formula & space group & case & method & remark & result \\
\hline
4H-SiC & P63mc & P on C's site next to interstitial H, on the quasi-cubic site of C, net spin 0 μB at charge +2 and 1 μB at charge +1, in a metastable form at charge +1 & HISS & one charge is never the lowest (negative U); it has rearranged away from the named sites; the pair isn't bound at some charges; from an extrapolated curve; such values missed their lab check & Franck–Condon shift d$_{FC}$ in charge state +1, from the geometry of charge state +2 0.48 eV; Huang-Rhys parameter for charge state +1, from the relaxed geometry of charge state +2 8.3 \\
Si & - & chromium–gold defect pair (Cr$_{i}$–Au$_{Si}$), total spin moment of 3 μB in the 0 charge state and 4 μB in the -1 charge state & r2SCAN & one charge would lose its carrier to a band; such values missed their lab check & Franck–Condon shift d$_{FC}$ in charge state 0, from the geometry of charge state -1 0.08 eV; Huang-Rhys parameter for charge state 0, from the relaxed geometry of charge state -1 5.0; 1D effective phonon energy ħΩ, charge 0, 0/-1 CCD 16 meV; Franck–Condon shift d$_{FC}$ in charge state -1, from the geometry of charge state 0 0.05 eV; Huang-Rhys parameter for charge state -1, from the relaxed geometry of charge state 0 3.3; 1D effective phonon energy ħΩ, charge -1, 0/-1 CCD 15 meV \\
quartz (O$_2$Si) & P3$_2$21 & substitutional silver impurity at the silicon site (Ag$_{Si}$), total spin moment of 2 μB in the +1 charge state and 1 μB in the 0 charge state & DD-r2SCAN & the same atoms are lower as another defect; such values missed their lab check & Franck–Condon shift d$_{FC}$ in charge state +1, from the geometry of charge state 0 1.14 eV; Huang-Rhys parameter for charge state +1, from the relaxed geometry of charge state 0 38; 1D effective phonon energy ħΩ, charge +1, +1/0 CCD 23 meV; Franck–Condon shift d$_{FC}$ in charge state 0, from the geometry of charge state +1 1.39 eV; Huang-Rhys parameter for charge state 0, from the relaxed geometry of charge state +1 44; 1D effective phonon energy ħΩ, charge 0, +1/0 CCD 25 meV \\
wurtzite AlN & P63mc & Si on Al's site next to a vacancy of N, net spin 1 μB at charge +3 and 0 μB at charge +2, in a metastable form at charge +3 & DD-r2SCAN & one charge is never the lowest (negative U); the pair isn't bound at some charges; such values missed their lab check & Franck–Condon shift d$_{FC}$ in charge state +3, from the geometry of charge state +2 1.16 eV; Huang-Rhys parameter for charge state +3, from the relaxed geometry of charge state +2 30; 1D effective phonon energy ħΩ, charge +3, +3/+2 CCD 34 meV; Franck–Condon shift d$_{FC}$ in charge state +2, from the geometry of charge state +3 1.23 eV; Huang-Rhys parameter for charge state +2, from the relaxed geometry of charge state +3 29; 1D effective phonon energy ħΩ, charge +2, +3/+2 CCD 37 meV \\